Relaxed structures from a DFT study of HfCp(NMe2)3 adsorbed on bare In0.5Ga0.5As(110)

They can include metastable forms and reference structures, such as a clean host or a free molecule. Learned potentials proposed many of the starting structures, and made any amorphous part.

A slab (As40C11Ga20H23HfIn20N3), relaxed in r2SCAN+rVV10 with the first 32 atoms held:
118
Lattice="14.3476 0 0 -4.7253 13.5471 0 0 0 33" pbc="T T F"
As 2.444 0.86 5
As 12.024 4.247 5
As 7.255 7.634 5
As 2.487 11.021 5
As 9.668 0.518 5.185
As 4.9 3.905 5.185
As 0.132 7.292 5.185
As 9.711 10.679 5.185
In 9.822 3.061 5.726
In 5.054 6.448 5.726
In 0.286 9.835 5.726
In -4.482 13.222 5.726
Ga 2.691 3.124 5.833
Ga -2.077 6.511 5.833
Ga 7.503 9.898 5.833
Ga 2.734 13.285 5.833
As 5.932 0.875 7.337
In 13.05 3.345 7.277
As 1.163 4.262 7.337
In 8.282 6.731 7.277
As 10.743 7.649 7.337
In 3.514 10.118 7.277
As 5.975 11.035 7.337
In -1.255 13.505 7.277
Ga 5.899 3.35 7.38
Ga 1.131 6.737 7.38
Ga 10.71 10.124 7.38
Ga 5.942 13.51 7.38
As 13.013 0.725 7.492
As 8.245 4.112 7.492
As 3.476 7.498 7.492
As -1.292 10.885 7.492
As 9.561 0.83 9.434
As 4.758 4.219 9.421
As 9.587 11.003 9.431
As 2.259 0.715 9.508
Ga 9.519 3.317 9.471
Ga 4.702 6.7 9.492
In 11.92 6.683 9.468
As 7.067 7.465 9.522
As 0.038 7.572 9.451
Ga -0.038 10.053 9.464
In 7.128 10.088 9.487
As 2.321 10.838 9.532
In 2.377 13.463 9.478
Ga 9.523 13.489 9.491
In 2.278 3.343 9.552
As 11.89 4.063 9.551
As 8.321 4.233 11.426
As -1.223 11.006 11.403
As 13.09 0.86 11.495
As 3.525 7.604 11.492
Ga -1.274 13.46 11.518
As 5.801 0.696 11.613
In 5.873 3.317 11.636
Ga 13.092 3.339 11.629
Ga 8.264 6.693 11.553
As 10.599 7.488 11.584
Ga 3.494 10.07 11.59
As 5.839 10.865 11.638
In 1.071 6.657 11.737
In 10.674 10.104 11.672
In 5.909 13.495 11.695
As 1.115 4.023 11.8
Ga -2.2 6.456 13.12
Ga 7.429 9.791 13.119
Ga 2.652 13.192 13.123
In 9.802 3.103 13.207
In 5.08 6.481 13.227
In 0.276 9.931 13.193
In -4.471 13.207 13.217
Ga 2.581 2.973 13.599
As 2.637 0.517 13.719
As 12.12 4.119 13.783
As 7.432 7.452 13.753
As 2.634 10.852 13.78
As 4.794 4.01 13.919
As -0.176 7.495 13.947
As 9.422 0.642 13.965
As 9.481 10.753 13.96
H 0.444 4.774 14.726
H 2.051 5.484 14.885
H 0.063 2.482 15.11
H 4.876 1.179 15.264
C 1.34 4.799 15.353
N 1.923 3.448 15.473
H 4.375 6.852 15.744
C 0.828 2.551 15.894
H 1.205 1.548 16.098
H 6.603 5.837 16.239
C 4.885 1.48 16.3
H 1.044 5.194 16.333
H 6.679 2.769 16.424
H 2.97 6.311 16.679
C 4.05 6.464 16.731
H 0.336 2.943 16.788
C 5.842 2.307 16.922
Hf 3.629 3.575 17.005
H 3.073 0.468 17.099
N 4.765 5.259 17.096
C 6.178 5.554 17.213
C 3.923 1.112 17.272
H 4.231 7.272 17.453
H 6.734 4.702 17.592
H 6.341 6.4 17.894
C 5.479 2.452 18.28
C 4.297 1.708 18.501
N 2.33 4.027 18.521
H 1.464 2.097 18.586
H 5.993 3.043 19.023
H 3.04 5.961 18.969
C 1.454 3.043 19.129
H 0.413 3.396 19.156
C 2.327 5.228 19.337
H 3.772 1.621 19.439
H 1.33 5.693 19.355
H 1.75 2.836 20.169
H 2.594 4.996 20.379

A slab (As40C11Ga20H23HfIn20N3), relaxed in r2SCAN+rVV10 with the first 32 atoms held:
118
Lattice="14.3476 0 0 -4.7253 13.5471 0 0 0 33" pbc="T T F"
As 2.444 0.86 5
As 12.024 4.247 5
As 7.255 7.634 5
As 2.487 11.021 5
As 9.668 0.518 5.185
As 4.9 3.905 5.185
As 0.132 7.292 5.185
As 9.711 10.679 5.185
In 9.822 3.061 5.726
In 5.054 6.448 5.726
In 0.286 9.835 5.726
In -4.482 13.222 5.726
Ga 2.691 3.124 5.833
Ga -2.077 6.511 5.833
Ga 7.503 9.898 5.833
Ga 2.734 13.285 5.833
As 5.932 0.875 7.337
In 13.05 3.345 7.277
As 1.163 4.262 7.337
In 8.282 6.731 7.277
As 10.743 7.649 7.337
In 3.514 10.118 7.277
As 5.975 11.035 7.337
In -1.255 13.505 7.277
Ga 5.899 3.35 7.38
Ga 1.131 6.737 7.38
Ga 10.71 10.124 7.38
Ga 5.942 13.51 7.38
As 13.013 0.725 7.492
As 8.245 4.112 7.492
As 3.476 7.498 7.492
As -1.292 10.885 7.492
As 9.56 0.83 9.434
As 4.758 4.219 9.423
As 9.587 11.001 9.431
As 2.258 0.714 9.505
Ga 9.519 3.316 9.471
Ga 4.703 6.7 9.491
In 11.919 6.683 9.469
As 7.068 7.464 9.523
As 0.038 7.57 9.451
Ga -0.039 10.05 9.463
In 7.128 10.088 9.487
As 2.319 10.839 9.53
In 2.376 13.464 9.478
Ga 9.523 13.487 9.489
In 2.279 3.343 9.551
As 11.888 4.063 9.55
As 8.326 4.233 11.43
As -1.221 10.999 11.404
As 13.085 0.859 11.491
As 3.523 7.607 11.487
Ga -1.275 13.453 11.511
As 5.8 0.694 11.614
In 5.88 3.314 11.635
Ga 13.09 3.337 11.627
Ga 8.265 6.693 11.555
As 10.601 7.484 11.589
Ga 3.491 10.073 11.588
As 5.838 10.866 11.637
In 1.071 6.656 11.737
In 10.674 10.101 11.673
In 5.905 13.495 11.695
As 1.111 4.022 11.796
Ga -2.195 6.451 13.125
Ga 7.427 9.792 13.118
Ga 2.651 13.192 13.127
In 9.808 3.103 13.212
In 5.077 6.494 13.227
In 0.276 9.925 13.198
In -4.476 13.205 13.209
Ga 2.575 2.966 13.585
As 2.632 0.51 13.706
As 12.129 4.113 13.786
As 7.431 7.454 13.755
As 2.634 10.851 13.781
As 4.782 4.02 13.902
As 9.422 0.642 13.967
As -0.17 7.486 13.953
As 9.479 10.754 13.959
H 0.478 4.77 14.779
H 2.092 5.467 14.919
H 4.978 1.172 15.095
H 0.082 2.481 15.149
C 1.387 4.778 15.389
N 1.961 3.421 15.475
H 4.424 6.797 15.813
C 0.869 2.53 15.913
C 5 1.428 16.142
H 1.241 1.52 16.093
H 6.683 5.779 16.227
H 6.787 2.726 16.294
H 1.113 5.157 16.381
C 5.96 2.236 16.784
H 0.409 2.915 16.826
H 3.046 6.198 16.754
C 4.125 6.369 16.791
H 3.207 0.369 16.922
Hf 3.735 3.481 16.951
C 4.055 1.012 17.112
N 4.864 5.162 17.099
C 6.275 5.469 17.201
H 4.305 7.152 17.54
H 6.844 4.612 17.55
H 6.443 6.3 17.899
C 5.616 2.321 18.153
C 4.445 1.557 18.359
H 1.609 1.928 18.52
N 2.477 3.859 18.523
H 6.138 2.885 18.912
C 1.624 2.843 19.113
H 3.208 5.764 19.054
H 0.586 3.194 19.203
H 3.936 1.426 19.3
C 2.505 5.014 19.404
H 1.511 5.478 19.482
H 1.963 2.581 20.127
H 2.805 4.724 20.422

A slab (As40C11Ga20H23HfIn20N3), relaxed in r2SCAN+rVV10 with the first 32 atoms held:
118
Lattice="14.3476 0 0 -4.7253 13.5471 0 0 0 33" pbc="T T F"
As 2.444 0.86 5
As 12.024 4.247 5
As 7.255 7.634 5
As 2.487 11.021 5
As 9.668 0.518 5.185
As 4.9 3.905 5.185
As 0.132 7.292 5.185
As 9.711 10.679 5.185
In 9.822 3.061 5.726
In 5.054 6.448 5.726
In 0.286 9.835 5.726
In -4.482 13.222 5.726
Ga 2.691 3.124 5.833
Ga -2.077 6.511 5.833
Ga 7.503 9.898 5.833
Ga 2.734 13.285 5.833
As 5.932 0.875 7.337
In 13.05 3.345 7.277
As 1.163 4.262 7.337
In 8.282 6.731 7.277
As 10.743 7.649 7.337
In 3.514 10.118 7.277
As 5.975 11.035 7.337
In -1.255 13.505 7.277
Ga 5.899 3.35 7.38
Ga 1.131 6.737 7.38
Ga 10.71 10.124 7.38
Ga 5.942 13.51 7.38
As 13.013 0.725 7.492
As 8.245 4.112 7.492
As 3.476 7.498 7.492
As -1.292 10.885 7.492
As 9.543 0.832 9.433
As 4.786 4.209 9.433
As 0.003 7.621 9.419
As 9.629 10.982 9.448
As 2.289 0.657 9.547
In 2.33 3.281 9.471
Ga 9.48 3.315 9.484
As 11.843 4.079 9.526
Ga 4.72 6.693 9.48
In 11.894 6.705 9.494
As 7.089 7.452 9.532
Ga -0.08 10.105 9.531
In 7.17 10.075 9.462
As 2.292 10.848 9.512
In 2.353 13.47 9.493
Ga 9.542 13.464 9.474
As 13.079 0.842 11.444
As 8.313 4.229 11.478
As 3.546 7.61 11.455
Ga 3.496 10.073 11.526
Ga 13.036 3.302 11.562
As 1.024 4.105 11.581
Ga 8.269 6.695 11.59
As 5.834 10.861 11.562
As -1.146 10.952 11.614
Ga -1.273 13.417 11.616
As 5.796 0.693 11.655
In 5.854 3.319 11.694
In 1.079 6.731 11.654
As 10.616 7.483 11.653
In 10.708 10.115 11.722
In 5.904 13.48 11.676
Ga 2.58 3.059 13.095
Ga -2.141 6.396 13.133
Ga 7.362 9.801 13.09
Ga 2.69 13.179 13.12
In 9.839 3.082 13.223
In 5.053 6.477 13.226
In -4.506 13.26 13.224
In 0.309 9.904 13.585
As 2.756 10.841 13.711
As 2.554 0.731 13.77
As 12.188 4.048 13.763
As 7.394 7.47 13.775
As -0.072 7.321 13.936
As 9.386 10.799 13.942
As 9.457 0.622 13.963
As 4.637 4.013 13.957
H -2.041 11.565 14.645
H -2.351 9.866 15.012
H 0.018 12.585 15.137
C -1.89 10.778 15.394
H 2.519 8.746 15.571
N -0.453 10.571 15.644
H 11.273 7.54 15.816
C 0.133 11.884 15.974
H 1.198 11.791 16.191
H -1.554 5.61 16.288
H -2.424 11.094 16.302
H 1.517 6.476 16.563
C 2.201 8.581 16.59
C 11.534 7.878 16.834
H -0.376 12.334 16.833
H -2.979 8.957 16.872
C 1.693 7.379 17.125
N -1.447 7.516 17.186
C -1.338 6.074 17.261
Hf -0.188 9.093 17.293
H 10.817 7.417 17.525
H 2.613 10.554 17.539
H -0.342 5.764 17.564
C 2.249 9.541 17.631
H 12.287 5.67 17.983
C 1.419 7.593 18.496
C 1.77 8.927 18.813
N -1.057 10.196 18.768
H 0.521 11.603 18.816
H 0.998 6.873 19.183
H -2.693 8.939 19.192
H -1.044 12.233 19.336
C -0.395 11.348 19.353
C -2.217 9.842 19.567
H -2.961 10.652 19.566
H 1.68 9.393 19.782
H -0.125 11.162 20.404
H -1.935 9.664 20.615

A slab (As40C11Ga20H23HfIn20N3), relaxed in r2SCAN+rVV10 with the first 32 atoms held:
118
Lattice="14.3476 0 0 -4.7253 13.5471 0 0 0 33" pbc="T T F"
As 2.444 0.86 5
As 12.024 4.247 5
As 7.255 7.634 5
As 2.487 11.021 5
As 9.668 0.518 5.185
As 4.9 3.905 5.185
As 0.132 7.292 5.185
As 9.711 10.679 5.185
In 9.822 3.061 5.726
In 5.054 6.448 5.726
In 0.286 9.835 5.726
In -4.482 13.222 5.726
Ga 2.691 3.124 5.833
Ga -2.077 6.511 5.833
Ga 7.503 9.898 5.833
Ga 2.734 13.285 5.833
As 5.932 0.875 7.337
In 13.05 3.345 7.277
As 1.163 4.262 7.337
In 8.282 6.731 7.277
As 10.743 7.649 7.337
In 3.514 10.118 7.277
As 5.975 11.035 7.337
In -1.255 13.505 7.277
Ga 5.899 3.35 7.38
Ga 1.131 6.737 7.38
Ga 10.71 10.124 7.38
Ga 5.942 13.51 7.38
As 13.013 0.725 7.492
As 8.245 4.112 7.492
As 3.476 7.498 7.492
As -1.292 10.885 7.492
As 9.545 0.833 9.434
As 4.788 4.21 9.435
As 0.001 7.623 9.412
As 9.626 10.984 9.447
As 2.29 0.656 9.548
In 2.333 3.279 9.47
Ga 9.482 3.316 9.485
As 11.847 4.077 9.531
Ga 4.724 6.693 9.476
In 11.894 6.702 9.491
As 7.089 7.454 9.53
Ga -0.079 10.107 9.533
In 7.168 10.078 9.465
As 2.291 10.851 9.509
In 2.355 13.473 9.493
Ga 9.541 13.467 9.475
As 3.555 7.616 11.45
As 13.085 0.842 11.452
As 8.317 4.229 11.48
Ga 3.492 10.079 11.525
Ga 13.044 3.302 11.57
As 1.033 4.099 11.586
In 1.097 6.725 11.629
Ga 8.264 6.694 11.588
As 10.608 7.487 11.645
As 5.832 10.865 11.566
As -1.146 10.955 11.618
Ga -1.27 13.42 11.618
As 5.796 0.699 11.652
In 5.856 3.324 11.697
In 10.709 10.119 11.72
In 5.906 13.485 11.68
Ga 2.588 3.055 13.107
Ga -2.142 6.387 13.097
Ga 7.364 9.806 13.092
Ga 2.686 13.182 13.118
In 9.841 3.083 13.23
In 5.051 6.482 13.228
In -4.493 13.261 13.23
In 0.298 9.896 13.589
As 2.746 10.845 13.707
As 2.569 0.726 13.781
As 12.189 4.057 13.769
As 7.394 7.473 13.776
As -0.071 7.311 13.893
As 9.393 10.799 13.942
As 9.455 0.623 13.964
As 4.643 4.019 13.964
H -1.966 11.576 14.707
H -2.392 9.901 15.084
H 0.123 12.475 15.243
H 2.702 8.15 15.276
C -1.865 10.779 15.455
N -0.444 10.475 15.709
H 11.49 7.86 15.801
H 1.974 5.87 15.863
C 0.22 11.747 16.061
C 2.505 8.434 16.323
H 2.229 9.501 16.31
H 1.279 11.594 16.263
H -2.38 11.134 16.357
H -1.195 5.871 16.481
C -2.372 7.734 16.758
C 1.831 6.221 16.896
N 1.465 7.616 16.915
H 3.45 8.369 16.881
H -0.241 12.199 16.945
C -1.514 6.676 17.126
Hf -0.121 8.815 17.207
H 1.059 5.607 17.357
H 2.773 6.056 17.435
C -2.512 8.596 17.875
H -3.121 9.487 17.912
C -1.116 6.886 18.467
N 0.628 9.996 18.679
H -1.187 11.07 18.78
C -1.741 8.065 18.935
H -0.438 6.267 19.035
H 2.498 9.091 18.968
C -0.235 10.973 19.312
H 0.23 11.968 19.328
C 1.869 9.861 19.412
H 2.43 10.806 19.418
H -1.633 8.492 19.92
H -0.463 10.701 20.354
H 1.687 9.587 20.462

A slab (As40C11Ga20H23HfIn20N3), relaxed in r2SCAN+rVV10 with the first 32 atoms held:
118
Lattice="14.3476 0 0 -4.7253 13.5471 0 0 0 33" pbc="T T F"
As 2.444 0.86 5
As 12.024 4.247 5
As 7.255 7.634 5
As 2.487 11.021 5
As 9.668 0.518 5.185
As 4.9 3.905 5.185
As 0.132 7.292 5.185
As 9.711 10.679 5.185
In 9.822 3.061 5.726
In 5.054 6.448 5.726
In 0.286 9.835 5.726
In -4.482 13.222 5.726
Ga 2.691 3.124 5.833
Ga -2.077 6.511 5.833
Ga 7.503 9.898 5.833
Ga 2.734 13.285 5.833
As 5.932 0.875 7.337
In 13.05 3.345 7.277
As 1.163 4.262 7.337
In 8.282 6.731 7.277
As 10.743 7.649 7.337
In 3.514 10.118 7.277
As 5.975 11.035 7.337
In -1.255 13.505 7.277
Ga 5.899 3.35 7.38
Ga 1.131 6.737 7.38
Ga 10.71 10.124 7.38
Ga 5.942 13.51 7.38
As 13.013 0.725 7.492
As 8.245 4.112 7.492
As 3.476 7.498 7.492
As -1.292 10.885 7.492
As 9.577 0.827 9.442
As 4.776 4.216 9.432
As 0.023 7.594 9.44
As 9.593 10.993 9.439
As 2.258 0.685 9.514
In 2.312 3.308 9.494
Ga 9.497 3.311 9.477
As 11.862 4.069 9.534
Ga 4.715 6.7 9.485
In 11.905 6.695 9.484
As 7.08 7.462 9.531
Ga -0.051 10.077 9.482
In 7.132 10.087 9.491
As 2.32 10.837 9.534
In 2.397 13.461 9.463
Ga 9.513 13.475 9.5
As 13.12 0.818 11.522
As 8.314 4.237 11.451
As 3.553 7.607 11.483
As -1.225 10.994 11.46
Ga -1.257 13.458 11.532
As 5.803 0.702 11.574
Ga 13.036 3.28 11.585
Ga 8.269 6.701 11.58
As 10.607 7.501 11.615
Ga 3.503 10.073 11.59
As 5.851 10.861 11.649
In 5.864 3.325 11.678
As 1.041 4.07 11.664
In 1.094 6.696 11.7
In 10.649 10.132 11.715
In 5.924 13.488 11.709
Ga 2.651 2.999 13.147
Ga -2.176 6.428 13.114
Ga 2.607 13.175 13.096
In 9.793 3.089 13.225
In 5.081 6.471 13.238
Ga 7.436 9.806 13.161
In 0.284 9.856 13.226
In -4.499 13.297 13.42
As 2.679 0.644 13.713
As 12.143 4.087 13.75
As 7.427 7.452 13.783
As 2.63 10.843 13.776
As 9.367 0.62 13.944
As 4.7 4.003 13.967
As -0.12 7.39 13.965
As 9.484 10.774 14.007
H -0.005 1.999 14.881
H 11.746 1.397 15.12
C -0.408 1.19 15.476
C 12.551 0.936 15.669
H 0.05 4.118 15.698
H 1.777 3.692 15.833
C 0.31 0.41 16.442
H 10.035 3.335 16.367
C 0.914 4.136 16.369
H 1.157 5.194 16.54
H 1.384 0.391 16.558
H 11.478 5.277 16.608
C 12.418 -0.001 16.705
H 6.765 13.126 17.064
C 8.992 13.224 17.181
H 10.335 1.888 17.346
C 10.416 2.976 17.34
N 11.776 3.414 17.566
N 0.636 3.451 17.615
C 11.85 4.865 17.559
Hf 13.393 2.196 17.747
H -1.47 5.202 17.7
H 9.216 12.52 17.968
H 9.737 3.368 18.11
H 2.664 3.232 18.189
H 11.235 5.294 18.363
C 1.713 3.635 18.568
H 1.875 4.702 18.776
H 0.851 0.614 19.52
H 1.48 3.141 19.511
N 13.388 1.678 19.706
C 0.076 0.829 20.261
H 11.614 2.638 20.271
H 9.297 13.416 20.618
C 12.383 1.997 20.701
H 11.9 1.09 21.093
H 0.571 1.314 21.114
H 12.827 2.522 21.559

A slab (As40C11Ga20H23HfIn20N3), relaxed in r2SCAN+rVV10 with the first 32 atoms held:
118
Lattice="14.3476 0 0 -4.7253 13.5471 0 0 0 33" pbc="T T F"
As 2.444 0.86 5
As 12.024 4.247 5
As 7.255 7.634 5
As 2.487 11.021 5
As 9.668 0.518 5.185
As 4.9 3.905 5.185
As 0.132 7.292 5.185
As 9.711 10.679 5.185
In 9.822 3.061 5.726
In 5.054 6.448 5.726
In 0.286 9.835 5.726
In -4.482 13.222 5.726
Ga 2.691 3.124 5.833
Ga -2.077 6.511 5.833
Ga 7.503 9.898 5.833
Ga 2.734 13.285 5.833
As 5.932 0.875 7.337
In 13.05 3.345 7.277
As 1.163 4.262 7.337
In 8.282 6.731 7.277
As 10.743 7.649 7.337
In 3.514 10.118 7.277
As 5.975 11.035 7.337
In -1.255 13.505 7.277
Ga 5.899 3.35 7.38
Ga 1.131 6.737 7.38
Ga 10.71 10.124 7.38
Ga 5.942 13.51 7.38
As 13.013 0.725 7.492
As 8.245 4.112 7.492
As 3.476 7.498 7.492
As -1.292 10.885 7.492
As 9.561 0.829 9.435
As 4.755 4.219 9.421
As 9.586 11.002 9.43
As 2.259 0.714 9.508
In 2.278 3.341 9.55
Ga 9.517 3.316 9.472
Ga 4.7 6.7 9.492
In 11.918 6.681 9.469
As 7.065 7.464 9.522
As 0.036 7.571 9.451
Ga -0.039 10.052 9.464
In 7.127 10.087 9.487
As 2.32 10.837 9.532
In 2.376 13.463 9.479
Ga 9.523 13.488 9.491
As 11.888 4.061 9.552
As 8.315 4.232 11.425
As -1.225 11.004 11.402
As 13.09 0.858 11.496
As 3.524 7.602 11.493
Ga -1.272 13.458 11.516
As 5.8 0.699 11.612
In 5.864 3.321 11.64
Ga 13.091 3.337 11.63
Ga 8.26 6.692 11.555
As 10.595 7.486 11.583
Ga 3.492 10.068 11.591
As 5.838 10.863 11.639
In 1.069 6.655 11.736
In 10.672 10.102 11.67
In 5.908 13.493 11.696
As 1.115 4.02 11.797
Ga -2.204 6.455 13.12
Ga 7.426 9.787 13.121
Ga 2.649 13.192 13.123
In 9.793 3.102 13.205
In 5.074 6.478 13.234
In 0.273 9.931 13.193
In -4.468 13.202 13.215
Ga 2.578 2.968 13.599
As 2.641 0.511 13.719
As 12.111 4.117 13.78
As 7.428 7.449 13.756
As 2.631 10.852 13.78
As 4.792 4.006 13.929
As -0.18 7.494 13.946
As 9.42 0.641 13.964
As 9.479 10.749 13.96
H 0.408 4.745 14.668
H 2.001 5.473 14.874
H 0.036 2.451 15.061
H 4.813 1.201 15.342
C 1.284 4.783 15.322
N 1.876 3.438 15.464
H 4.193 6.874 15.742
C 0.782 2.531 15.863
H 1.165 1.533 16.08
H 0.951 5.177 16.291
H 6.453 5.904 16.252
C 4.807 1.514 16.375
H 6.583 2.828 16.502
H 0.264 2.922 16.743
H 2.809 6.331 16.706
C 3.888 6.496 16.74
C 5.747 2.36 16.997
Hf 3.519 3.598 17.046
N 4.621 5.302 17.109
H 3.003 0.483 17.168
C 6.029 5.621 17.227
C 3.842 1.14 17.342
H 4.073 7.313 17.45
H 6.598 4.779 17.612
H 6.177 6.473 17.903
C 5.368 2.514 18.351
N 2.194 4.041 18.538
C 4.196 1.754 18.568
H 1.339 2.104 18.582
H 2.886 5.977 19.003
C 1.313 3.049 19.128
H 5.867 3.121 19.092
H 0.27 3.395 19.136
C 2.173 5.238 19.36
H 1.174 5.696 19.368
H 3.662 1.67 19.502
H 1.591 2.841 20.172
H 2.428 5.003 20.404

A slab (As40C11Ga20H23HfIn20N3), relaxed in r2SCAN+rVV10 with the first 32 atoms held:
118
Lattice="14.3476 0 0 -4.7253 13.5471 0 0 0 33" pbc="T T F"
As 2.444 0.86 5
As 12.024 4.247 5
As 7.255 7.634 5
As 2.487 11.021 5
As 9.668 0.518 5.185
As 4.9 3.905 5.185
As 0.132 7.292 5.185
As 9.711 10.679 5.185
In 9.822 3.061 5.726
In 5.054 6.448 5.726
In 0.286 9.835 5.726
In -4.482 13.222 5.726
Ga 2.691 3.124 5.833
Ga -2.077 6.511 5.833
Ga 7.503 9.898 5.833
Ga 2.734 13.285 5.833
As 5.932 0.875 7.337
In 13.05 3.345 7.277
As 1.163 4.262 7.337
In 8.282 6.731 7.277
As 10.743 7.649 7.337
In 3.514 10.118 7.277
As 5.975 11.035 7.337
In -1.255 13.505 7.277
Ga 5.899 3.35 7.38
Ga 1.131 6.737 7.38
Ga 10.71 10.124 7.38
Ga 5.942 13.51 7.38
As 13.013 0.725 7.492
As 8.245 4.112 7.492
As 3.476 7.498 7.492
As -1.292 10.885 7.492
As 9.536 0.848 9.41
As 4.812 4.208 9.446
As 0.007 7.604 9.434
As 9.598 10.981 9.435
As 2.276 0.679 9.53
In 2.353 3.302 9.466
Ga 9.456 3.332 9.533
As 11.827 4.075 9.512
Ga 4.729 6.691 9.475
In 11.89 6.697 9.494
As 7.1 7.426 9.548
In 7.143 10.049 9.47
Ga -0.057 10.087 9.484
As 2.309 10.848 9.53
In 2.356 13.473 9.49
Ga 9.534 13.465 9.476
As 13.09 0.837 11.45
Ga 13.023 3.3 11.53
As 3.546 7.61 11.451
As -1.223 10.998 11.48
As 5.792 0.711 11.643
As 1.016 4.087 11.567
As 8.387 4.178 11.618
Ga 8.265 6.643 11.618
Ga 3.505 10.07 11.568
As 5.842 10.867 11.585
Ga -1.277 13.464 11.588
In 5.906 13.493 11.623
In 5.894 3.343 11.719
In 1.092 6.707 11.68
As 10.607 7.466 11.656
In 10.665 10.092 11.698
Ga 2.55 3.029 13.091
Ga -2.129 6.397 13.124
Ga 7.397 9.825 13.107
Ga 2.663 13.152 13.091
In 5.043 6.485 13.23
In 0.299 9.849 13.23
In -4.488 13.252 13.229
In 9.824 3.114 13.592
As 12.275 4.058 13.716
As 2.581 0.696 13.776
As 7.38 7.496 13.781
As 2.648 10.823 13.766
As 9.459 0.527 13.883
As 4.578 4.023 13.941
As -0.085 7.389 13.964
As 9.451 10.788 13.964
H 7.586 4.823 14.719
H 7.122 3.155 15.079
H 12.184 1.298 15.29
H 9.688 5.675 15.288
C 7.667 4.018 15.46
H 6.629 1.087 15.722
N 9.08 3.68 15.716
H 6.7 12.575 15.864
C 9.768 4.932 16.093
C 11.98 1.584 16.335
H 11.717 2.653 16.32
H 10.825 4.754 16.294
H 7.157 4.376 16.364
H 3.526 12.616 16.422
C 7.092 0.945 16.688
N 10.924 0.777 16.915
H 12.919 1.507 16.902
C 6.548 12.925 16.897
H 9.316 5.376 16.985
C 3.202 13.42 17.066
Hf 9.349 1.992 17.195
H 5.762 12.319 17.345
H 7.481 12.745 17.448
C 6.938 1.8 17.809
H 6.34 2.699 17.839
C 8.298 0.066 18.417
N 10.086 3.143 18.695
H 8.287 4.244 18.785
C 7.678 1.25 18.881
H 11.939 2.206 19
H 4.228 12.979 18.995
C 9.23 4.126 19.329
C 11.318 2.985 19.44
H 9.711 5.113 19.363
H 11.894 3.922 19.455
H 7.77 1.668 19.871
H 8.983 3.847 20.365
H 11.12 2.712 20.488
